Calculated properties

Crystal  Symmetry  Case  Method  Remark  Result
ordered InP0.75As0.25  P3m1  +1.6% uniaxial strain along [0001]  r2SCAN  -  ΔE vs. the undeformed cell 2.407 meV/atom; longitudinal stress in uniaxial tension (+) or compression (−) 1.824 GPa
3C-SiC  F-43m  +1.5% shear strain between [110] and [001]  r2SCAN  -  ΔE vs. the undeformed cell 1.894 meV/atom; stress in shear 3.916 GPa
CdY2Ag  P4/mmm  +2.4% biaxial strain in the (001) plane  r2SCAN  doubtful  ΔE vs. the undeformed cell 8.116 meV/atom
InBiO4  Cmmm  +1.5% biaxial strain in the (001) plane  r2SCAN+D3(BJ)  -  ΔE vs. the undeformed cell 4.337 meV/atom; average of the two in-plane principal stresses (tension taken as positive) 3.439 GPa
wurtzite cadmium monosulfide  P63mc  -1% uniaxial strain along [11-20]  r2SCAN  -  ΔE vs. the undeformed cell 0.440 meV/atom; longitudinal stress in uniaxial tension (+) or compression (−) -0.481 GPa
Ga2BP3  Cmc21  +0.75% uniaxial strain along [010]  r2SCAN  -  ΔE vs. the undeformed cell 0.627 meV/atom; longitudinal stress in uniaxial tension (+) or compression (−) 1.566 GPa
CsPbCO3F  P-6m2  +1% biaxial strain in the (0001) plane  PET-OMat-S (machine-learned potential)  -  ΔE vs. the undeformed cell 0.963 meV/atom; average of the two in-plane principal stresses (tension taken as positive) 0.803 GPa
ordered Cd0.5Zn0.5Sn0.5Ge0.5O2  Pm  +1.5% shear strain between [010] and [001]  PBEsol  -  ΔE vs. the undeformed cell 0.265 meV/atom; stress in shear 0.401 GPa